Crystal & Symmetry & Method & E$_{form}$ [eV per atom] \\
\hline
intermetallic BaIrRhGa$_5$ & C2/m & hybrid DFT (HSE06) & -0.6 \\